Computed values

Calculations on the (110) alpha-MnO2 surface (13.7 Å thick film) with DFT-HSE06 (remark: not the ground state) yield a magnetization M of 1.0 μ_B/atom.